According to r2SCAN meta-GGA, SrCdSbH in P3m1 has a piezoelectric d coefficient for hydrostatic loading of 11.1 pC/N, a lowest principal piezoelectric d coefficient (E ∥ polar axis) of -1.9 pC/N, an orientation-optimized shear piezoelectric coefficient of 16.6 pC/N and a maximum thickness-shear mode (TSM) coupling k² of 3.7 %.